Calculated properties

* Cr2WTa (#225): PBEsol bulk modulus 271 GPa
* NbTa2Si2 (#127): PBEsol bulk modulus 217 GPa
* SnFeRuZr (#216): PBEsol bulk modulus 200 GPa
* CrMgRbF6 (#149): PBEsol bulk modulus 38 GPa
* Y2Se2Te (#71): LDA bulk modulus 46 GPa
* ZnLi3Co8Ge4 (#139): PET-OMat-S (machine-learned potential) bulk modulus 115 GPa
* In4MnMgS8 (#160): PET-OMat-S (machine-learned potential) bulk modulus 63 GPa
* ordered Cd0.625Hg0.375Te (#81): PET-OMat-S (machine-learned potential) bulk modulus 33 GPa
* Ti4MnSe8 (F-43m): PET-OMat-S (machine-learned potential) bulk modulus 47 GPa
* Co4Rh3Ru5Mo4 (#42): PBEsol bulk modulus 307 GPa
* AlMgAu4Pd6 (#38): PET-OMat-S (machine-learned potential) bulk modulus 137 GPa
* Sr2KCsSTe2 (#8): r²SCAN bulk modulus 18 GPa
* Al4In2AsPSb4 (#8): SevenNet-0 (machine-learned potential) bulk modulus 48 GPa
* YZrTiNi9 (R3m): r²SCAN bulk modulus 181 GPa
* RuV8 (#139): MACE-MPA-0 (machine-learned potential) bulk modulus 214 GPa
* Ir3Mn (#194): PBEsol (remark: not the ground state) bulk modulus 318 GPa
* Ti6CON (#102): MACE-MPA-0 (machine-learned potential) bulk modulus 204 GPa
* NbRu3Ni2Al4 (Amm2): SevenNet-0 (machine-learned potential) bulk modulus 198 GPa
* AlP3 (R-3m): PBEsol bulk modulus 80 GPa
* ZnCuAgGeTe4 (#82): PBEsol bulk modulus 52 GPa
* Sn3NiPt2La3 (#189): PET-OMat-S (machine-learned potential) bulk modulus 87 GPa
* AlCrGa2O6 (#146): r²SCAN bulk modulus 240 GPa
* TaTi2HfN4 (#156): PET-MAD-S 1.6 (machine-learned potential) bulk modulus 247 GPa
* Zn2AuLa8 (#12): PBEsol bulk modulus 40 GPa